{"formula": "homogeneous gas-phase protolytic reaction between TiFI₃ and HF producing TiF₂I₂ and HI", "xc": "r2SCAN-D4//ωB97X-D3(BJ)", "remark": "the same calculation in ωB97M-V missed its lab check on activation energies", "298 K activation enthalpy for the singlet channel measured from the separated-reactant asymptote [kJ mol⁻¹]": 13.9}